At the r2SCAN level, GdZnPO (space group R-3m) shows a second-order elastic constant C11 of 199 GPa, a second-order elastic constant C12 of 74.3 GPa, a second-order elastic constant C13 of 55.7 GPa, a second-order elastic constant C33 of 189 GPa, a second-order elastic constant C44 of 53.7 GPa and a second-order elastic constant C14 of -2.7 GPa.

According to r2SCAN, tetragonal AgZnSn (space group I4/mmm) has an average volume per atom of 19.8 A^3/atom.

According to HSE06, monoclinic PbAl₂Cl₈ (space group C2/c) has a calculated minimum direct band gap of 5.33 eV, a bandgap calculated with spin–orbit coupling (SOC) of 4.48 eV and a calculated lowest direct bandgap including spin-orbit interaction of 4.51 eV.

At the r2SCAN+U level, AgFe3(SO4)2(OH)6 (space group R-3m) shows a net spin moment of 0.00 Bohr magnetons per atom.

At the r2SCAN level, monoclinic LiTaS₃ (space group C2/m) shows an energy above the convex hull of 24 meV/atom, an atomisation energy per atom of 4.89 eV atom⁻¹, a density ρ of 4.71 g/cm^3 and an energy of formation including the spin-orbit interaction of -1.211 eV atom⁻¹.

According to r2SCAN, orthorhombic NaScB₁₄ (space group Imma) has a hole eff. mass (a direction) of 0.71 m0, a hole effective mass along [001] of 0.72 m0 and a m*h,b of 0.78 m0.

According to r2SCAN, orthorhombic Mn₂Pt₅In (space group Pbam) has an absolute value of eQV_zz/h at the indium nucleus of 103 MHz and a highest pure quadrupole resonance frequency of indium of 15.9 MHz.

At the r2SCAN level, monoclinic KPbB₅O₉ (space group P2₁/c) shows a B/G of 1.25, a longitudinal acoustic velocity of 4.01 km/s, a speed of sound (transverse waves) of 2.50 km/s, a vm of 2.75 km/s, a ΘD of 356 K and a theoretical minimum κL of 0.95 W/(m K).